Simulation summary

We ran r2SCAN on rhombohedral Sr-Cu-Zn compound SrCu2Zn (space group R-3m, No. 166) and found that its minimum optical phonon frequency ω_min at the Γ point (imaginary modes negative) is 67.94 cm-1, its phonon resistivity ρph perpendicular to c at T = 300 K is 7.965 μΩ·cm, its phonon contribution to the c-axis resistivity at 300 K is 35.02 μΩ·cm, its EPC constant λ is 0.377 and its electron MFP at 300 K is 11.03 nm.